{"formula": "tetragonal rutile SnO2", "case": "nearest-neighbor V_Sn–F_O pair, minimum-energy configuration at every charge state", "xc": "HSE06 hybrid DFT", "remark": "the supercell may bias an open shell's anisotropy; not checked against measurements", "algebraically smallest eigenvalue of P_ij, the elastic dipole tensor, in the -2 charge state with E_F at the valence-band edge (positive if the crystal expands) [eV]": 3.8, "elastic dipole P_mid (intermediate eigenvalue, positive for outward expansion of the crystal), charge -2, E_F = VBM [eV]": 7.5, "maximum principal elastic dipole, charge -2, E_F − E_VBM = 0 (positive for expansion) [eV]": 16.8}
{"formula": "Ru(0001), with a quarter layer of O in hcp hollows (2×2)", "case": "Sn atom (bonded to 4 N, and to 2 Ru of the surface) of intact adsorbed Sn(NMe2)4, coverage 0.99 per nm²", "xc": "PBEsol ΔSCF on r2SCAN+rVV10 geometries", "remark": "its lab check passed, but had no case like this; its calibration, in a metal, may not carry over; at best metastable, as a reacted form is lower; a bond of the surface opens", "Fermi-referenced Sn 3d5/2 XPS binding energy calibrated to a single measured peak [eV]": 484.99}
{"formula": "polar orthorhombic (space group No. 29) HfO2 co-substituted with Gd (6.25% of cation sites) and Ti (3.12% of cation sites) plus compensating O-site vacancies (1.56% of O sites)", "case": "no applied stress, random alloy modelled by one Hf29Gd2TiO63 SQS, single-domain, axis convention: 1 the longest axis, 3 parallel to P on the fluorite-referenced branch", "xc": "r2SCAN+rVV10", "remark": "not checked against measurements", "elastic constant C44 [GPa]": 88, "elastic constant C55 [GPa]": 82, "elastic constant C66 [GPa]": 123}
{"formula": "α-quartz SiO2(0001) with a silanol number of 9.7 OH/nm² (all geminal)", "case": "etch step (*O)SiF3 + MeOH(g) → *OH + SiF3(OCH3)(g) (MeOH breaking the last Si-O back bond; once the site has reacted with 1 HF), 1.44 nm² surface cell", "xc": "rev-vdW-DF2//r2SCAN+rVV10", "remark": "r2SCAN+rVV10 missed its lab check on barriers", "forward barrier from the adsorbed state [eV]": 1.18, "relative TS energy (separated reactants = 0) [eV]": 0.59, "reverse activation energy relative to the adsorbed products [eV]": 0.69, "overall reaction barrier, taken as the greatest climb from any state to a later one on the energy profile including desorption [eV]": 1.18}
{"formula": "hydrogen interstitial (H_i) in amorphous In-Zn oxide with In:Zn = 5:1", "xc": "HISS", "remark": "a learned potential made the glass; not checked against measurements", "site-to-site standard deviation of the minimum single-hop proton migration barrier to another O, q = +1 [eV]": 0.30}
{"formula": "2H-MoSe2", "sg": "#194", "case": "point defect Sb_Se, dopant-favourable growth limit, (Δμ_Sb, Δμ_Se) = (-0.06, -1.13) eV with respect to the elements", "xc": "r2SCAN+rVV10 with HSE06 band edges + a hydrogenic model with r2SCAN's band mass", "remark": "not checked against measurements", "formation energy in the 0 charge state with the Fermi level at the valence band maximum [eV]": 1.24}
{"formula": "gaseous Ga(EtCp)Me2", "case": "name: (ethylcyclopentadienyl)dimethylgallium", "xc": "binary-encounter-Bethe (BEB) theory on Hartree-Fock orbitals with an ωB97M-V threshold", "remark": "not checked against measurements", "total ionization cross section at an incident electron energy of 50 eV [Å²]": 23.6, "total ionization cross section at an incident electron energy of 70 eV [Å²]": 25.0, "total ionization cross section at an incident electron energy of 100 eV [Å²]": 24.3, "total ionization cross section at an incident electron energy of 200 eV [Å²]": 19.3, "total ionization cross section at an incident electron energy of 500 eV [Å²]": 11.5, "total ionization cross section at an incident electron energy of 1000 eV [Å²]": 7.02}
{"formula": "the gas-phase dissociative electron attachment e⁻ + GaMeBr2 → GaBr2⁻ + CH3", "xc": "CCSD(T)//ωB97X-D3(BJ)", "remark": "not checked against measurements", "thermochemical threshold at 0 K [eV]": -0.01}
{"formula": "polar o-phase (Pca21) HfO2 (001) film with 2 layers of metal ions and vacuum on both sides", "case": "bulk polarization along c, both surfaces with 2 H2O adsorbed apiece per 26 Å² cell, surface polarity assigned as cleaved", "xc": "one-shot HSE06 on r2SCAN+rVV10 orbitals and geometries", "remark": "not checked against measurements; the film left that phase as it relaxed, and what it became depends on the search", "surface excess energy per unit area relative to the parent crystal and gaseous H2O at 0 K, averaged over both sides [J m-2]": -0.116, "formation energy relative to monoclinic P21/c bulk and gas-phase H2O at 0 K [meV per cation]": -22.6}
{"formula": "TiF4/α-Al2O3(0001) (clean surface)", "case": "molecular adsorption, coverage 0.73 nm⁻²", "xc": "r2SCAN+rVV10", "remark": "partly dissociated, with a bond stretched by over 18%", "sum of the net atomic Bader charges over the adsorbate [e]": -0.56, "vacuum level shift ΔE_vac due to adsorption [eV]": 0.63}
{"formula": "otherwise H-covered Ge(110)", "case": "band of the bend of GeH bonded to two Ge (the lower in wavenumber of 2 such; one mode per cell) at the reacting site after the step GeH3* → GeH* + H2(g) (at two bonded surface atoms (Ge-GeH3 and Ge-H)), 1.4 nm² cell", "xc": "rev-vdW-DF2", "remark": "not checked against measurements; the product may have lower forms", "I_IR per cell (E ⊥ surface) [km/mol]": 0.0}
{"formula": "amorphous phase of Al2SiO5", "case": "reaction Al-O + H2O → Al-OH + H-O of one molecule with one Al-O bond, minimum from a search over such bonds", "xc": "r2SCAN on r2SCAN+rVV10 geometries", "remark": "the same calculation in r2SCAN+rVV10 missed its lab check on reaction energies; a learned potential made the glass; the search is unsure in glasses with a metal; the attacked bond doesn't fully break", "energy change on reaction, starting from the free gas and the gas-free glass (negative when favoured) [eV]": -1.63}
{"formula": "bare tungsten(110)", "case": "reaction AlMe2(OiPr) → AlC4H10O* + CH3* (AlMe2(OiPr) = isopropoxodimethylaluminium) at a full inhibitor layer of (dimethylamino)trimethylsilane (bound by SiMe3(NMe2) → SiC5H14N* + ½ H2; 2.0 per nm²), 1.48 nm² supercell", "xc": "optB88-vdW//r2SCAN+rVV10", "remark": "not checked against measurements; other bonds change too", "reaction energy to the adsorbed products, relative to the separated reactants [eV]": -1.32}
{"formula": "gas-phase dissociative ionization e⁻ + RhCp(CO)(N2) → RhCp(N2)⁺ + CO + 2 e⁻", "xc": "B2GP-PLYP-D3(BJ)//ωB97X-D3(BJ)", "remark": "not checked against measurements", "thermochemical threshold at 0 K [eV]": 8.95}
{"formula": "gallium zinc oxide (amorphous, 5 Ga per 1 Zn)", "case": "O atom (bonded to 1 Ga and 2 Zn; 3.45 Å from the defect) at an O vacancy holding two H (charge +2; as one H on metal and a hydroxyl; the missing O was bonded to 2 Ga and 2 Zn; nearest metals Ga at 1.8 Å, Zn at 2.2 Å, Ga at 2.3 Å, Zn at 2.5 Å and Ga at 3.2 Å)", "xc": "r2SCAN meta-GGA", "remark": "such values missed their lab check; a learned potential made the glass", "¹⁷O quadrupole coupling C_Q (eQV_zz/h) [MHz]": 4.63, "electric field gradient asymmetry parameter": 0.89}
{"formula": "magnesium-doped HfO2 in the polar Pca2_1 phase, Mg on 6.25% of cation sites with compensating V_O on 3.12% of O sites", "case": "film orientation (001), biaxial strain +2%, alloy model: one Hf30Mg2O62 SQS, domain state: single, tensor axes: 1 = long axis, 3 = P direction from the fluorite reference", "xc": "DFT (PBEsol)", "remark": "not checked against measurements", "effective piezoelectric coefficient d33,f of a clamped film along the film normal [pm/V]": -3.93}
{"formula": "gas-phase conversion of Ga(CH3)3 to Ga(CH3)2Cl via protonolysis by HCl with release of CH4", "xc": "transition-state theory with Eckart tunneling on PW6B95-D3(BJ)//ωB97X-D3(BJ)", "remark": "the same calculation in ωB97M-V missed its lab check on rates", "log₁₀ of the second-order rate constant (cm³ molecule⁻¹ s⁻¹) in the infinite-pressure limit at 100 °C": -15.4, "log₁₀ of the second-order rate constant (cm³ molecule⁻¹ s⁻¹) in the infinite-pressure limit at 200 °C": -14.8, "log₁₀ of the second-order rate constant (cm³ molecule⁻¹ s⁻¹) in the infinite-pressure limit at 300 °C": -14.5, "log₁₀ of the second-order rate constant (cm³ molecule⁻¹ s⁻¹) in the infinite-pressure limit at 400 °C": -14.2}
{"formula": "the reaction SiHF* → SiH* + F* on Si-terminated PtSi(011) (axes b < a < c)", "xc": "harmonic transition-state theory on optB88-vdW//rev-vdW-DF2", "remark": "the same calculation in rev-vdW-DF2 missed its lab check on barriers", "200 °C forward rate constant, log10(k/s⁻¹)": 5.7, "300 °C forward rate constant, log10(k/s⁻¹)": 6.9, "400 °C forward rate constant, log10(k/s⁻¹)": 7.7, "log10 k_b (s⁻¹ per site, unit coverages) at 300 °C": 4.0}
{"formula": "Si(110) covered by a monolayer of hydrogen (one atom bound to each uppermost Si)", "case": "reaction Si-H* + SiH3Me → Si-SiH2Me* + H2 (SiH3Me = methylsilane), 1.25 nm² supercell", "xc": "r2SCAN+rVV10", "length of the new Si-Si bond in the product [Å]": 2.36}
{"formula": "the gas-phase dissociative electron attachment e⁻ + PH2(NCO) → PH(NCO)⁻ + H", "xc": "PBE0-D3(BJ)//ωB97X-D3(BJ)", "remark": "not checked against measurements", "thermochemical threshold at 0 K [eV]": 1.63}
{"formula": "gas-phase reaction Zn(nPr)2 → Zn(nPr) + nPr", "xc": "CCSD(T)//PBE0-D3(BJ)", "remark": "the same calculation in ωB97M-V missed its lab check", "bond-breaking enthalpy at 298 K [kJ/mol]": 297.9}
{"formula": "HfF4(100)", "case": "reaction Hf(PEt3)* + 4 F* → Hf vacancy + HfF4(PEt3)(g) at a top Hf atom (originally bonded to 6 F), 1.52 nm² cell", "xc": "rev-vdW-DF2//r2SCAN+rVV10", "remark": "not checked against measurements", "etch product desorption energy [eV]": 3.50}
{"formula": "single Cr adatom on a free-standing pristine 1T-PtSe2 monolayer", "xc": "r2SCAN+rVV10", "remark": "this method missed its lab check; may not be converged", "transition-state energy for penetration relative to the free atom [eV]": -1.03, "energy relative to bulk Cr at the transition state for passing through [eV]": 2.72}
{"formula": "gaseous ZrCl", "case": "name: zirconium monochloride", "xc": "ωB97M-V//ωB97X-D3(BJ)", "remark": "a ground state's spin is unsure", "ΔE for cation relaxation from the neutral equilibrium structure [eV]": -0.12, "energy change on structural relaxation of the anion after vertical electron attachment [eV]": -0.04}
{"formula": "(010) β-Ga2O3 hydroxylated to 5.8 bridging and 5.8 terminal OH/nm²", "case": "surface O atom (bonded to 2 Ga, and to Hf of the adsorbate; 1.8 Å below the adsorbate-free surface's top heavy atom) beside the adsorbed product of the step O-H* + HfCl4 → O-HfCl3* + HCl, at a coverage of 0.73/nm²", "xc": "r2SCAN+rVV10", "remark": "the product may have lower forms", "distance from O to its nearest bonded Ga neighbour [Å]": 1.85, "O-Ga bond length (max) [Å]": 1.94, "O(surface)-Hf(adsorbate) bond distance [Å]": 2.04}
{"formula": "zinc-blende InP", "sg": "F-43m", "case": "Ga on In's site, neutral, 1e20 defects/cm³, 300 K, relaxation-time approximation", "xc": "HSE06 (partly with r2SCAN force constants) + T-matrix and Boltzmann transport", "remark": "the same calculation in r2SCAN missed its lab check", "50% accumulation frequency of the lattice thermal conductivity [THz]": 1.4, "phonon mean free path at 50% cumulative thermal conductivity [nm]": 640}
{"formula": "the reaction AlHF2* → AlHF* + F* on Ir(111)", "xc": "RPBE//rev-vdW-DF2", "remark": "a bond is so stretched that an adsorbate may be little more than its pieces; the barrier may be too low, as DFT didn't follow the whole path; the barrier may be far too high, as the path may not begin at the reactant's lowest pose", "forward activation barrier from the adsorbed reactant [eV]": 2.64}
{"formula": "aqueous-phase oxidation of Ga(OH)2(H2O)-AsH2 (a model cluster for GaAs) with H2O2 at the Ga-As bond", "case": "1 further explicit water, etchant at 1 mol/L, multistep oxidation", "xc": "ωB97M-V/SMD//B3LYP-D4", "remark": "this method missed its lab check; includes the metal's uptake of water; the metal may hold too few waters", "free energy of the pre-reaction complex with respect to the isolated reactants at 25 °C [kJ/mol]": 7.7, "Gibbs energy of the intermediate relative to the separated reactants (with the bond whole and no new group other than water on the metal after the oxidant has split, 25 °C) [kJ/mol]": -273.8, "Gibbs free energy change from the separated reactants to the product complex at 25 °C [kJ/mol]": -310.6}
{"formula": "reaction SiCl* → Cl* + Si* on Si-terminated C49-TiSi2(021) (axes a < c < b)", "xc": "rev-vdW-DF2", "remark": "not checked against measurements", "reaction energy relative to isolated adsorbed species, without coadsorbate interactions [eV]": -0.18}
{"formula": "Mn solute at the Σ9(114)[1-10] STGB in bcc Mo", "case": "one solute per 0.84 nm² of boundary area", "xc": "DFT (PBEsol)", "remark": "only its sign in r2SCAN was checked against measurements", "solute-induced change in the work of separation per solute atom in the Rice-Wang model, lowest-energy site on either fracture surface (negative = embrittling) [eV]": 0.46}
{"formula": "amorphous multicomponent oxide with In, Ga and Zn cations in a mole ratio of 10:1:1", "case": "O atom (neighbours Ga at 1.88 Å (which has 4 O), In at 2.09 Å (5 O), In at 2.18 Å (5 O), In at 2.58 Å (6 O); 2.48 Å from the defect) at an O vacancy (charge +2; the missing O was bonded to 3 In; nearest metals In at 2.3 Å, In at 2.3 Å, In at 2.5 Å, In at 3.1 Å and In at 3.2 Å)", "xc": "LAK ΔSCF on r2SCAN geometries", "remark": "not checked against measurements; a learned potential made the glass; without the cell's charged background, about 0.2 eV higher per unit of positive charge", "XPS chemical shift ΔE_b of the O 1s level relative to its mean in the defect-free film [eV]": 0.69}
{"formula": "bare copper(111)", "case": "HfCl4 adsorbed on a full inhibitor layer of 1,2,4-triazole (bound by triazole → C2H2N3* + ½ H2; 5.4 per nm²), 1.48 nm² supercell", "xc": "optB88-vdW//r2SCAN+rVV10", "remark": "not checked against measurements", "E_ads of the molecule (negative = bound) [eV]": -1.70}